DFT results

According to r2SCAN+rVV10, trigonal Ce₂I₂NiSi (space group P3m1, no. 156) has a d_NN(Ni–Si) of 2.42 Å, a d_NN(Ce–Ni) of 3.02 Å, a d_NN(Ce–Si) of 3.02 Å and a d_NN(Ce–I) of 3.25 Å.
According to r2SCAN with HSE06 band edges, a fluorine monovacancy in monoclinic FHfKS₂ (space group P2₁/m, no. 11) (remark: further charges may be stable) has a (+1/0) CTL above the VBM of 2.67 eV and a (+1/0) CTL below the CBM of 0.08 eV.
At the HSE06 level, interstitial hydrogen in double perovskite O₆Sr₂TaY shows a (+1/-1) CTL above the VBM of 4.27 eV and a (+1/-1) CTL below the CBM of 1.20 eV.
According to HSE06, the (211) surface of Tb3Cu3Sb4 (space group I-43d) (ending in Sb over Tb, from the bulk band edges) (remark: 4f levels left out) has an ionization energy of 4.30 eV.
At the r2SCAN level, the (210) surface of orthorhombic PdSbZr (space group Pnma, no. 62) (terminated by Sb over Zr) shows a work function of 4.16 eV.
At the r2SCAN+U level, the (10-1) surface of monoclinic CrCs₂F₁₀H₄ (space group P2₁/c, no. 14) (terminated by H over F, F and F) shows a surface energy σ of 0.18 J m-2.
According to r2SCAN, the (131) surface of monoclinic C₂TaZr₂ (space group C2/c, no. 15) (terminated by Ta over Zr₄C₄) has an outward relaxation of surface Ta atoms relative to the slab center of -0.27 Å.
At the r2SCAN with HSE06 band edges level, Y on Hf's site in monoclinic HfO2 (space group P21/c) shows a (0/-1) CTL above the VBM of 0.76 eV and a (0/-1) CTL below the CBM of 4.93 eV.
At the r2SCAN level, the (10-10) surface of 2H-SeZn (terminated by SeZn over SeZn) shows an azimuthally averaged tensile surface stress of 0.2 N/m.
At the r2SCAN level, the (110) surface of orthorhombic Ga₅Y₃ (space group Pnma, no. 62) (terminated by Ga over a half-occupied layer of Ga, Ga and YGa) shows an outward relaxation of surface Ga atoms relative to the slab center of 0.02 Å.
According to r2SCAN, the (001) surface of orthorhombic MnNiPtV (space group Pmmm, no. 47) (terminated by VMn over NiPt) has a work function of 4.70 eV.
At the HSE06 level, trigonal CdI (space group P-3m1, no. 164) shows a theoretical monolayer band gap of 3.12 eV.
At the r2SCAN+U level, the (0001) surface of rhombohedral B₂CoO₆Sn (space group R-3, no. 148) (terminated by a half-occupied layer of Co over BO₃) shows a site-projected magnetic moment of the outermost Co atoms of 2.43 μ_B.
According to DD-RSH-CAM, interstitial Cd in wurtzite CdS (space group P63mc) (remark: further charges may be stable) has a (+2/+1) CTL above the VBM of 2.38 eV, a (+2/+1) CTL below the CBM of 0.44 eV, a (+1/0) CTL above the VBM of 2.59 eV and a (+1/0) CTL below the CBM of 0.23 eV.
According to HSE06, an aluminum monovacancy in rhombohedral Al₄CdSSb₄ (space group R3m, no. 160) (3a position with (x, y, z) = (0, 0, 0.79)) (remark: further charges may be stable) has a (-1/-2) CTL above the VBM of 0.63 eV, a (-1/-2) CTL below the CBM of 0.72 eV, a (-2/-3) CTL above the VBM of 1.21 eV and a (-2/-3) CTL below the CBM of 0.13 eV.
According to HSE06, tin substituting for indium in cubic InIrMgZr (space group F-43m, no. 216) has a (+1/0) CTL above the VBM of 1.09 eV and a (+1/0) CTL below the CBM of 0.01 eV.
At the HSE06 level, the (001) surface of monoclinic AgC₃N₃Rb₂S₃ (space group P2₁/c, no. 14) (terminated by S over Ag, from the bulk band edges) shows an ionization energy of 6.00 eV.
According to r2SCAN+rVV10, monoclinic PdSe₄V (space group Cm, no. 8) has a net magnetisation M of the isolated layer of 1 μB per formula unit, a monolayer thickness excluding van der Waals radii of 3.31 Å, a layer-to-layer distance in the crystal of 6.04 Å and a shortest interlayer contact of 3.52 Å.
According to HSE06, the terbium self-interstitial in alpha-S₃Tb₂ (remark: further charges may be stable; 4f levels left out) has a (+3/+2) CTL above the VBM of 1.14 eV, a (+3/+2) CTL below the CBM of 0.18 eV, a (+2/+1) CTL above the VBM of 1.24 eV, a (+2/+1) CTL below the CBM of 0.08 eV, a (+1/0) CTL above the VBM of 1.30 eV and a (+1/0) CTL below the CBM of 0.02 eV.
According to r2SCAN with HSE06 band edges, Sb on Te's site in BaPdTeO6 (space group P312) has a (0/-1) CTL above the VBM of 1.28 eV and a (0/-1) CTL below the CBM of 2.03 eV.
At the PBE0 level, titanium substituting for zirconium neighboring silicon substituting for zirconium in baddeleyite (O₂Zr) shows a binding energy (energy cost of separating the pair) for Si_Zr (q = +1) + Ti_Zr (q = 0) -> (Si_Zr–Ti_Zr) (q = +1) of 0.35 eV, a binding energy (energy cost of separating the pair) for Si_Zr (q = 0) + Ti_Zr (q = 0) -> (Si_Zr–Ti_Zr) (q = 0) of 0.30 eV and a binding energy (energy cost of separating the pair) for Si_Zr (q = 0) + Ti_Zr (q = -1) -> (Si_Zr–Ti_Zr) (q = -1) of 0.38 eV.
According to r2SCAN, the (112) surface of TiAl3-type Pd3In (space group I4/mmm) (ending in Pd3In over Pd3In) has an outward relaxation of surface In atoms relative to the slab center of -0.01 Å and an outward relaxation of surface Pd atoms relative to the slab center of -0.04 Å.
According to r2SCAN with HSE06 band edges, a nitrogen monovacancy in monoclinic N₃WY (space group C2/c, no. 15) (8f site at (0.13, 0.24, 0.15), most favorable growth conditions for the defect) (remark: further charges may be stable) has an E_f(q = +3, E_F = E_VBM) of -1.14 eV, an E_f(q = +2, E_F = E_VBM) of -1.36 eV, an E_f(q = +1, E_F = E_VBM) of -0.36 eV and an E_f(q = 0, E_F = E_VBM) of 2.20 eV.
At the r2SCAN with HSE06 band edges level, lanthanum substituting for calcium in tetragonal Ca₂GeN₄Si (space group I-4, no. 82) (2a site (0, 0, 0), in equilibrium with the host's decomposition products) (remark: further charges may be stable) shows an energy of defect formation with the Fermi level at the gap centre of 0.76 eV.